{"formula": "AuS2Br", "sg": "C2221", "xc": "r²SCAN+rVV10", "heat of formation [eV atom⁻¹]": -0.1}
{"formula": "C18H18AuN6NaO2S6", "sg": "P-1", "xc": "r²SCAN+rVV10", "heat of formation [eV atom⁻¹]": -0.1}
{"formula": "MgCrRh2", "sg": "P4/mmm", "xc": "r²SCAN", "heat of formation [eV atom⁻¹]": -0.3}
{"formula": "TlPbTmCl6", "sg": "P-31c", "xc": "r²SCAN+rVV10", "heat of formation [eV atom⁻¹]": -1.9}
{"formula": "TlPb2AlF8", "sg": "P-1", "xc": "r²SCAN", "heat of formation [eV atom⁻¹]": -2.9}
{"formula": "WMo7", "sg": "R-3m", "xc": "r²SCAN", "heat of formation [eV atom⁻¹]": 0.0}
{"formula": "W5Si3-type Cr5Si3", "measured": "formation enthalpy -270 kJ/mol", "xc": "r²SCAN", "heat of formation [eV atom⁻¹]": -0.2}
{"formula": "SrIn2Sn2", "sg": "I4/mmm", "xc": "r²SCAN", "heat of formation [eV atom⁻¹]": -0.3}
{"formula": "Ca2NiIrN2", "sg": "Pmmm", "xc": "r²SCAN", "heat of formation [eV atom⁻¹]": -0.8}
{"formula": "Ag3Bi3TiSe8", "sg": "R-3m", "xc": "r²SCAN+rVV10", "heat of formation [eV atom⁻¹]": -0.5}
{"formula": "Mg2NiRuAs2", "sg": "Ibam", "xc": "r²SCAN", "heat of formation [eV atom⁻¹]": -0.5}
{"formula": "Sr2AuSi3", "sg": "Fmmm", "xc": "r²SCAN", "heat of formation [eV atom⁻¹]": -0.7}
{"formula": "SiSe2", "sg": "Cmc21", "measured": "SiSe2 (phase not stated): formation enthalpy -177.6 kJ/mol (single crystal, 298.15 K, fluorine combustion calorimetry)", "xc": "r²SCAN+rVV10", "heat of formation [eV atom⁻¹]": -0.5}
{"formula": "CaBiUO2", "sg": "I4mm", "xc": "r²SCAN", "heat of formation [eV atom⁻¹]": -2.6}
{"formula": "MnTiNbSe4", "sg": "P1", "xc": "r²SCAN", "heat of formation [eV atom⁻¹]": -1.1}
{"formula": "LiAcMgSe3", "sg": "P21/m", "xc": "r²SCAN", "heat of formation [eV atom⁻¹]": -1.8}